Computed values

Bi2Sb4S4Te5 [Cm] / PET-MAD-S 1.6+D3(BJ) (machine-learned potential) / min. optical phonon freq. at Γ (imag. as negative): -50.21 1/cm